DFT results

At the PET-OMat-S (machine-learned potential) level, the (11-20) surface of trigonal CoNi3Cu2 (P3m1, No. 156) (d_slab = 3.7 Å) shows a surface energy per unit area of 2.2 J m⁻².
According to rVV10, a neutral Mo interstitial in V2ReMoS8 (Pmm2) (24-atom cell, from the pure elements) has a formation enthalpy of 2.3 eV.
At the HSE06 hybrid DFT level, the (100) surface of orthorhombic Rb2AgVSe4 (Fddd, No. 70) (d_slab = 7.4 Å) shows a largest single-site spin moment (m_max) of 2.358 μB.
According to HSE12, the (110) surface of V3Mo2Rh (P4/mmm) (8.6 Å film) has an electronic DOS in a window of about ±0.2 eV centered on the Fermi energy of 0.650 states/eV per atom.
According to GGA-PBEsol, Se replacing O (site 1 of 4) in tetragonal BaNb7O9 (P4/mmm, No. 123) (site fraction 1/18) has an electronic DOS in a window of about ±0.4 eV centered on the Fermi energy of 0.278 states/eV per atom.
According to HSE06 hybrid DFT, As replacing Sn in tetragonal HfPd9Sn2 (P4/mmm, No. 123) (site fraction 1/4) (remark: doubtful: it includes the strain energy of another functional's geometry) has a substitutional energy of 1.6 eV.
At the AM05 level, neutral Sc on the Pt site in tetragonal Sc3Pt2Au (P4/mmm, No. 123) (24-atom supercell, elemental reference states) (remark: doubtful: it includes the strain energy of another functional's geometry) shows a formation enthalpy of 2.4 eV.
At the HSE06 hybrid DFT level, W6CoNi3Al6 (P-6) shows an electronic DOS in a window of about ±0.4 eV centered on the Fermi energy of 0.623 states/eV per atom.